Computed values

Hf3ZrS8 in R-3m / r2SCAN + spin-orbit coupling (remark: The undoped crystal's own electrons and holes change the coefficient by 10 μV/K or more up to 10¹⁸ per cm³ at 900 K, and the second set's often at heavier doping and lower temperature too. Those values hang on the gap, and on giving electrons and holes the same relaxation time. r2SCAN usually makes a gap too narrow. HSE06 gives these bands a gap of 1.69 eV) / intrinsic S at 600 K -243 uV/K / intrinsic S at 900 K -162 uV/K
Ba2MgBiAs in Cmc21, at 300 K / r2SCAN+rVV10 / frequency ω at which the normalized cumulative κL reaches 50% 32 cm-1 / frequency ω at which the normalized cumulative κL reaches 90% 81 cm-1
CrOCl in Pmmn / r2SCAN+U+rVV10 (remark: without LO-TO splitting) / highest-frequency Γ mode without LO–TO splitting 632 cm-1
Mg2Ga2Se3S2 in P-3m1 / r2SCAN+rVV10 / per-axis rms displacement of Mg atoms from equilibrium at 0 K 0.061 Å / per-axis rms displacement of Ga atoms from equilibrium at 0 K 0.044 Å / per-axis rms displacement of Se atoms from equilibrium at 0 K 0.043 Å / per-axis rms displacement of S atoms from equilibrium at 0 K 0.053 Å
cattierite (CoS2) / r2SCAN / per-axis rms displacement of Co atoms from equilibrium at 298 K 0.065 Å / per-axis rms displacement of S atoms from equilibrium at 298 K 0.067 Å
CdBe2Se3 in Fdd2, conduction-band electrons / r2SCAN + spin-orbit coupling / Seebeck coefficient α for a doping density of 1e+18/cm³ at 300 K -310 uV/K / Seebeck coefficient α for a doping density of 1e+19/cm³ at 300 K -141 uV/K / Seebeck coefficient α for a doping density of 1e+20/cm³ at 300 K -63 uV/K
CdZn4Te4Se in Imm2, at 300 kelvin / r2SCAN+rVV10 / lattice thermal conductivity along the a axis 8.8 W/mK / b-axis lattice thermal conductivity 6.4 W/mK / κL along c 7.5 W/mK
Na2TiF6 in P321 / r2SCAN (remark: signs depend on the cell's orientation) / electro-optic coefficient r41 0.23 pm/V / electro-optic coefficient r11 0.07 pm/V
Y3Rh2PdSn3 in P-62m / PBEsol + spin-orbit coupling / temperature coefficient of resistivity at 300 K 0.35 % per K / 77 K resistivity 6.0 μΩ-cm / lowest 8 nm nanowire resistivity among the three axes at 300 K 24 μΩ-cm / electronic mean free path λ at T = 300 K weighted by contribution to the current 7.8 nm / transport relaxation time τtr (Drude model, 300 K) 14 fs / electronic thermal conductivity κe at 300 K estimated using the Wiedemann-Franz law 24 W/mK
Ag5PS4Cl2 in Amm2 / r2SCAN / phonon frequency ω of the mode with the highest Raman intensity 393 cm-1 / strongest Raman peak area as % of total spectral area 38 / absolute Raman efficiency of the dominant peak 1700 ×10⁻⁹ per cm per sr / total Raman scattering efficiency 4600 ×10⁻⁹ per cm per sr / isotropic average of the electronic dielectric tensor 5.70
α-TiO, at 300 kelvin / r2SCAN+U / frequency ω at which the normalized cumulative κL reaches 50% 110 cm-1 / frequency ω at which the normalized cumulative κL reaches 90% 218 cm-1
GdZnPO in R-3m / r2SCAN / ΔEf -2.05 eV/atom
NaDyS2 in R-3m / r2SCAN / static dielectric constant 12.7
CuIn2S4 in I-4, at 300 K / r2SCAN (remark: metallic, and in good metals electrons carry most of the heat; the lattice part leaves out scattering by electrons, so may be too high) / lattice thermal conductivity 3.7 W/mK / phonon thermal conductivity of the isotopically pure crystal 3.7 W/mK / κph with boundary scattering for 100 nm grains 2.3 W/mK / thermal diffusivity of the lattice 2.3 mm²/s / constant-volume volumetric heat capacity ρc_v 1.63 MJ/(m³ K) / heat-capacity-weighted anharmonic phonon linewidth as a percentage of frequency 1.9
GaIrS3 in P21/m, at 300 kelvin / r2SCAN+rVV10 / third-order force as a percentage of the second-order force for classical thermal displacements 15 / percentage contribution of four-phonon processes to the scattering of heat-carrying phonons 6 / percentage of lattice thermal conductivity from wave-like tunnelling 1
BaYAuTe2Se in Cmcm / r2SCAN + spin-orbit coupling (remark: The undoped crystal's own electrons and holes change the coefficient by 10 μV/K or more up to 10¹⁸ per cm³ at 900 K, and the second set's often at heavier doping and lower temperature too. Those values hang on the gap, and on giving electrons and holes the same relaxation time. r2SCAN usually makes a gap too narrow. HSE06 gives these bands a gap of 1.18 eV) / undoped thermopower S at 600 K with relaxation time inversely proportional to the DOS 434 uV/K / undoped thermopower S at 900 K with relaxation time inversely proportional to the DOS 247 uV/K